DFT results

TiNb2MoS8 (#44), at a pressure of 1 GPa
functional: rev-vdW-DF2
DOS within ~0.4 eV of EF: 0.648 states/eV per atom

Sc6CuTeSe (#189)
functional: r2SCAN
DOS within ~0.4 eV of EF: 1.012 states/eV per atom
ΔE relative to the P-6 configuration: 1.895 meV atom⁻¹

TiSn2NbTe8 (#156)
functional: r2SCAN
DOS within ~0.4 eV of EF: 0.517 states/eV per atom

SnGeN2 (R-3m)
functional: r2SCAN
DOS within ~0.4 eV of EF: 0.129 states/eV per atom

La3YAu4Pb4 (C2/m)
functional: r2SCAN
DOS within ~0.4 eV of EF: 0.371 states/eV per atom

Pt3Ni4Ge4 (P3m1)
functional: r2SCAN
DOS within ~0.4 eV of EF: 0.420 states/eV per atom

TaSn2PtS8 (P2/m), +1% biaxial strain in the (001) plane
functional: rev-vdW-DF2
remark: doubtful: the average over energy may be far from the value at the Fermi level itself, and can even change the other way
DOS within ~0.4 eV of EF: 0.247 states/eV per atom

VW3Se8 (#25)
functional: rev-vdW-DF2
DOS within ~0.4 eV of EF: 0.345 states/eV per atom